Compound; Space group; Method; Result
VMoCoAgZnSi; P1; r²SCAN; "ρ_calc 8.38 g/cm³; decomposition energy ΔEd (compound minus competing phases) 93 meV atom⁻¹; density of states at the Fermi energy 0.54 per eV per atom"
orthorhombic LuFe6Ga6; Immm; r²SCAN; "ρ_calc 8.46 g/cm³; decomposition energy ΔEd (compound minus competing phases) -21 meV atom⁻¹; energy of cohesion 4.07 eV atom⁻¹; density of states at the Fermi energy 0.39 per eV per atom"
monoclinic CuAl2Sn2P5; C2; r2SCAN+rVV10; "ρ_calc 3.93 g/cm³; decomposition energy ΔEd (compound minus competing phases) 10 meV atom⁻¹; energy of cohesion 3.98 eV atom⁻¹"
trigonal BaAg3P; P3m1; r²SCAN; "ρ_calc 7.06 g/cm³; decomposition energy ΔEd (compound minus competing phases) 97 meV atom⁻¹; energy of cohesion 3.24 eV atom⁻¹; density of states at the Fermi energy 0.11 per eV per atom"
CoSc2ZrO6; P1; r2SCAN+U; "ρ_calc 4.72 g/cm³; decomposition energy ΔEd (compound minus competing phases) 30 meV atom⁻¹"
triclinic ZrWMoO7; P-1; r2SCAN+rVV10; "ρ_calc 6.82 g/cm³; decomposition energy ΔEd (compound minus competing phases) 28 meV atom⁻¹; energy of cohesion 6.72 eV atom⁻¹; density of states at the Fermi energy 0.05 per eV per atom"
Li5NbO4; P21/m; r²SCAN; "ρ_calc 3.60 g/cm³; decomposition energy ΔEd (compound minus competing phases) 54 meV atom⁻¹; energy of cohesion 4.75 eV atom⁻¹"
monoclinic BaSrCu2S3; P21/m; r²SCAN; "ρ_calc 4.78 g/cm³; decomposition energy ΔEd (compound minus competing phases) 72 meV atom⁻¹; energy of cohesion 4.37 eV atom⁻¹"
tetragonal Ta4Cr5B8; I4/m; r²SCAN; "ρ_calc 10.47 g/cm³; decomposition energy ΔEd (compound minus competing phases) 141 meV atom⁻¹; energy of cohesion 6.30 eV atom⁻¹; density of states at the Fermi energy 0.39 per eV per atom"
Ni2GeSi; P21/m; r²SCAN; "ρ_calc 7.18 g/cm³; decomposition energy ΔEd (compound minus competing phases) 33 meV atom⁻¹; energy of cohesion 4.83 eV atom⁻¹; density of states at the Fermi energy 0.27 per eV per atom"
monoclinic CoNiPd2; P2/m; r²SCAN; "ρ_calc 10.60 g/cm³; decomposition energy ΔEd (compound minus competing phases) 43 meV atom⁻¹; energy of cohesion 4.38 eV atom⁻¹; density of states at the Fermi energy 0.85 per eV per atom"
triclinic SnMo3SiN5; P-1; r2SCAN+rVV10; "ρ_calc 6.46 g/cm³; decomposition energy ΔEd (compound minus competing phases) 36 meV atom⁻¹; energy of cohesion 5.76 eV atom⁻¹; density of states at the Fermi energy 0.07 per eV per atom"